amorphous In-Ga-Zn oxide (In:Ga:Zn = 1:3:2), O atom (neighbours Ga at 1.79 Å (which has 4 O), Ga at 1.83 Å (3 O), Zn at 2.46 Å (5 O); 3.4 Å from the defect) at an O vacancy (charge +1; the missing O was bonded to 2 Ga and 1 Zn; nearest metals Ga at 1.8 Å, Ga at 1.9 Å, Zn at 2.7 Å, Ga at 3.5 Å and Zn at 3.6 Å) by HSE06 on r²SCAN geometries (remark: a learned potential made the glass; this form is never the stable one in HSE06) → s contribution to the local spin moment in the PAW sphere 0.003 electrons, p-electron spin moment of the atom within its PAW sphere 0.059 electrons
InGaZnO4 with an amorphous structure, O atom (neighbours Zn at 1.98 Å (which has 4 O), In at 2.11 Å (6 O), In at 2.14 Å (3 O), Zn at 2.22 Å (4 O); 3.5 Å from the defect) at an O vacancy holding one H (charge 0; as H on metal; the missing O was bonded to 1 In and 3 Zn; nearest metals In at 1.6 Å, Zn at 2.2 Å, Zn at 2.3 Å, Zn at 3.0 Å and In at 3.2 Å) by LAK on r²SCAN geometries (remark: a learned potential made the glass; it may ionize in a larger cell; this form is never the stable one in HSE06) → s contribution to the local spin moment in the PAW sphere 0.007 electrons, p-electron spin moment of the atom within its PAW sphere 0.039 electrons